First-principles data

Mg9LaRh3 in P-1, #2, neutral vacant Mg site (Va_Mg) (next to 1 La, 6 Mg and 3 Rh), 26-atom cell, from the pure elements
functional: MACE-MPA-0 (machine-learned potential)
energy of formation: 0.78 eV